Calculated properties

Crystal, Space group, Case, Theory, Result
orthorhombic YNiB2, Amm2, -, DFT (PBEsol), min. optical phonon freq. at Γ (imag. as negative) 146.5 cm^-1
rhombohedral RbBrCl2, R-3m, -, vdW-DF2, min. optical phonon freq. at Γ (imag. as negative) 63.25 cm^-1
trigonal In2GaAl3P6, P31m, -, r2SCAN meta-GGA, min. optical phonon freq. at Γ (imag. as negative) 84.59 cm^-1; direction-averaged optical dielectric constant 8.277; long-wavelength index of refraction (isotropic average) 2.877; birefringence (n_e − n_o) 0.063
rhombohedral MgSnGe2O6, R3, -, rVV10, min. optical phonon freq. at Γ (imag. as negative) 59.91 cm^-1
SnSi4Ge2C, Pm, +2% biaxial strain in the (001) plane, r2SCAN meta-GGA, min. optical phonon freq. at Γ (imag. as negative) 66.28 cm^-1
tetragonal Ni2Al, I4/mmm, -, DFT (PBEsol), min. optical phonon freq. at Γ (imag. as negative) 205.8 cm^-1
CrB-type scandium monosilicide, Cmcm, -1% uniaxial strain along [010], r2SCAN meta-GGA, min. optical phonon freq. at Γ (imag. as negative) 195.2 cm^-1
hexagonal Gd2Ni2GeSi, P-6m2, -, r2SCAN meta-GGA, min. optical phonon freq. at Γ (imag. as negative) 73.23 cm^-1
tetragonal AgNi4Zn5, P4/mmm, -, DFT (PBEsol), min. optical phonon freq. at Γ (imag. as negative) 58.91 cm^-1; ab-plane electron-phonon resistivity at 300 K 5.912 micro-ohm cm; phonon resistivity ρ_ph parallel to c at T = 300 K 3.883 micro-ohm cm; EPC constant λ 0.169; conduction-electron mean free path at 300 K 22.59 nm
rock-salt ZrC, Fm-3m, +1.5% biaxial strain in the (110) plane, r2SCAN meta-GGA, min. optical phonon freq. at Γ (imag. as negative) 363.5 cm^-1
YRhAuAg, Pmmm, -, MACE-MPA-0 (machine-learned potential), min. optical phonon freq. at Γ (imag. as negative) 90.94 cm^-1
rhombohedral Ti2VMo2, R-3m, -, MACE-MPA-0 (machine-learned potential), min. optical phonon freq. at Γ (imag. as negative) 169.9 cm^-1
In4AlGaP2As4, Cm, +1.5% biaxial strain in the (001) plane, DFT (PBEsol), min. optical phonon freq. at Γ (imag. as negative) 42.77 cm^-1
orthorhombic SrLaKSSe2, Cmcm, -, DFT (PBEsol), min. optical phonon freq. at Γ (imag. as negative) 33.92 cm^-1; direction-averaged optical dielectric constant 2.834; long-wavelength index of refraction (isotropic average) 1.683
cubic NaNbF6 (sodium hexafluoroniobate), Fm-3m, on the lattice of InNbF6, N12, min. optical phonon freq. at Γ (imag. as negative) -69.46 cm^-1
orthorhombic Sr2Ni2Si5Ge, Amm2, -, r2SCAN meta-GGA, min. optical phonon freq. at Γ (imag. as negative) 109.1 cm^-1